Calculated properties

Within HSE06, cubic AuPdTi₂ (space group Fm-3m) (keeping the Sc₂PdAu lattice) is found to have a DOS near E_F (about ±0.2 eV) of 0.447 states/eV per atom, a spin polarization around the Fermi energy of -16.07 % and a max. atomic spin moment m_s of 1.258 μB. Within GFN1-xTB (tight binding), orthorhombic CGe₂Si₅ (space group Pmm2) is found to have a lowest optical phonon frequency at Γ (imaginary shown as negative) of 77.18 cm⁻¹.